First-principles data

r2SCAN+rVV10 predicts that Ag3NaTe [P-3] has an atomic volume of 24.0 Å^3/atom. HSE06 gives AgLiTe2Tl2 [P-4m2] a calculated smallest direct band-gap energy E_g,dir of 1.89 eV. HSE06 gives Au2NaP [I41/amd] a calculated band gap of 1.24 eV. r²SCAN gives ClOYb [P4/nmm] a density ρ of 7.16 g/cm3, a decomposition energy (negative if stable) of 55 meV per atom and a crystal binding energy relative to isolated atoms of 5.07 eV atom⁻¹. r²SCAN gives Lu2O8WZr [I-42m] a ΔE_f of -3.33 eV atom⁻¹. r²SCAN predicts that O4PY [I41/a] has a ΔE_f of -3.23 eV atom⁻¹. r2SCAN+rVV10 predicts that C6CoCs2LiN6 [Fm-3m] (no spin) has a modulus of elasticity in shear of 9.5 GPa and an E of 26 GPa. r2SCAN+rVV10 gives CsH2PO4 [P21/m] a ΔE_f of -2.00 eV atom⁻¹. Experimentally, it has a formation enthalpy of -374 kcal/mol, or -2.027 eV/atom (298 K). r²SCAN predicts that AlCo3Y2 [P3121] has a magnetization M of 0.65 μ_B/atom. r2SCAN+rVV10 gives F6I2SbTa [P-1] (no spin) an atomic volume of 22.9 Å^3/atom. HSE06 predicts that Sb2Se2Te [Pm] has a calculated smallest direct band-gap energy E_g,dir of 0.98 eV. r²SCAN gives CaCu5-type Ni5Y a density ρ of 7.99 g/cm3, a decomposition energy (negative if stable) of -36 meV per atom, a crystal binding energy relative to isolated atoms of 4.86 eV atom⁻¹ and a DOS at the Fermi level of 0.72 per eV per atom. Measurements on it find a density of 7.76 g/cm³ (CaCu5 type, X-ray density from lattice constants).